Q: What does LDA on r²SCAN+rVV10 geometries give for an unsupported 6-cation-layer Hf0.5Zr0.5O2 (110) slab cleaved from the tetragonal P42/nmc phase (3.6 x 3.6 x 5.2 Å reference cell for hkl, interleaved Hf and Zr planes, top and bottom surfaces each with 2 NH3 adsorbed per 26 Å² cell) (remark: not checked against measurements)?
A: The total energy of the corresponding bulk phase relative to the bulk m-phase (P21/c) is 84.7 meV per cation.

Task: estimate the r²SCAN on r²SCAN+rVV10 geometries result for a free-standing (111) film of 4 cation layers cut from polar orthorhombic (Pca21) HfO2 (polar axis c, bare) (remark: not checked against measurements).
Answer: total energy of the corresponding bulk phase relative to the bulk m-phase (P21/c) 61.7 meV per cation and electron potential energy in vacuum outside the positive polar surface minus that outside the negative one -1.77 eV